formula  symmetry  case  functional  result
Sc8Se6TeS5  P2/m  -  MACE-MPA-0+D3(BJ) (machine-learned potential)  arithmetic mean of the Voigt and Reuss shear moduli 24.88 GPa; polycrystalline Young's modulus (Hill) 62.32 GPa; highest zone-center phonon frequency of the computed cell 333.9 cm⁻¹; E_mix (ref. Sc4Se3Te3 and Sc4Se3S3, both R-3m) 17.76 meV atom⁻¹; ν (Hill average) 0.252
TlCoCl3  P63/mmc  neutral Tl-on-Co antisite, 30-atom cell, from the pure elements  MACE-MPA-0 (machine-learned potential)  formation energy E_f 0.00 eV
Ta2Si  I4/mcm  Lu substituting for Ta, 1 in 16  SOGGA11  substitution energy E_sub 0.64 eV
InAg2BS4  I-4  (100) face, 8.3 Å thick  r²SCAN  electron affinity χ 4.30 eV
PtCaGe  Imm2  -  HSE06  DOS within ~0.2 eV of EF 0.296 states/eV per atom
Au4In  I4/m  (100) surface, 9.9 Å film  HSE06  DOS within ~0.2 eV of EF 0.256 states/eV per atom
CoNi6Cu  P4/mmm  Ag substituting for Ni (next to 4 Co and 8 Ni), 1 in 24  r²SCAN  substitution energy E_sub 1.48 eV
SnAl3IrY3Ge  P3  -  HISS+SOC  DOS within ~0.4 eV of EF 0.215 states/eV per atom